DFT results

Q: What does DFT-r2SCAN give for dichromium boride [I4/mcm, no. 140]?
A: The net magnetization is 0.0 μB/atom.